Simulation summary

HfTiSi2 (P21/m, monoclinic), vanadium-on-Hf substitution, 1 out of 8 by MACE-MPA-0 (machine-learned potential) -> substitution energy 0.86 eV